rhombohedral ZrTi2NbN4(11-20) surface (R3m), 6.1 Å film / DFT-PBE (remark: doubtful: it includes the strain energy of another functional's geometry) / E_surf: 2.4 J m⁻²
hexagonal Co3Si2(11-20) surface (P-6m2), 5.6 Å film / DFT-PBEsol / E_surf: 2.2 J m⁻²